DFT results

ωB97M-V//ωB97X-D3(BJ) gives the gas-phase reaction Hf(CH3O)(MeCp)2(CH3) + cyclo[NHSiH2NHSiH2] → Hf(NHSiH2NHSiH2(cyclo[C(CH3)CHCHCHCH]))(CH3O)(MeCp)(CH3) (second reactant: a molecular model of a silazane ring of two Si; surface modeled: silicon nitride) (remark: not checked against measurements; the new group bends back onto the metal, which a surface may not allow; a structure keeps a stray imaginary mode) an enthalpy change of the reaction at 298 K of 1.6 kJ mol⁻¹, a Gibbs free energy of reaction at 100 °C and 1 bar of 66.8 kJ mol⁻¹, a Gibbs free energy of reaction at 200 °C and 1 bar of 85.5 kJ mol⁻¹, a Gibbs free energy of reaction at 300 °C and 1 bar of 104.3 kJ mol⁻¹ and a Gibbs free energy of reaction at 400 °C and 1 bar of 123.0 kJ mol⁻¹. PBE0-D3(BJ)//ωB97X-D3(BJ) predicts that the gas-phase silylation WOF4 + SiH2Cl2 → WO(SiHCl2)F3 + HF (remark: not checked against measurements) has an enthalpy change of the reaction at 298 K of 118.9 kJ mol⁻¹. r²SCAN-D4//ωB97X-D3(BJ) gives gas-phase oxidative addition of CH4 at Ir(hfac)(CO)2 to form IrH(hfac)(CH3)(CO)2 (hfac: hexafluoroacetylacetonate) (remark: the same calculation in ωB97M-V missed its lab check on transition metals' reaction enthalpies) an enthalpy change of the reaction at 298 K of 44.1 kJ mol⁻¹. PW6B95-D3(BJ)//ωB97X-D3(BJ) predicts that the gas-phase oxidative addition TaHCp2 + HCl → TaH2Cp2Cl (remark: the same calculation in ωB97M-V missed its lab check on transition metals' reaction enthalpies; strong spin-orbit coupling is left out; the path may end in a higher isomer of the product) has an enthalpy change of the reaction at 298 K of -200.4 kJ mol⁻¹. PW6B95-D3(BJ)//ωB97X-D3(BJ) predicts that the gas-phase redistribution reaction AlH(C2H5)2 + AlH3 → 2 AlH2(C2H5) (remark: not checked against measurements) has an enthalpy change of the reaction at 298 K of -0.3 kJ mol⁻¹. r²SCAN-D4//ωB97X-D3(BJ) gives the vapor-phase ligand metathesis of AlHCl2 with BH3 giving AlH2Cl and BH2Cl (remark: not checked against measurements) an enthalpy change of the reaction at 298 K of 58.1 kJ mol⁻¹. r²SCAN-D4//ωB97X-D3(BJ) gives B(CH3)3 + OH → B(CH2)(CH3)2 + H2O (abstraction, gas phase) an enthalpy change of the reaction at 298 K of -92.3 kJ mol⁻¹. r²SCAN-D4//ωB97X-D3(BJ) predicts that NbH2F3 + H2 → NbH3F2 + HF (gas-phase protonolysis) (remark: the same calculation in ωB97M-V missed its lab check on transition metals' reaction enthalpies) has an enthalpy change of the reaction at 298 K of 138.5 kJ mol⁻¹.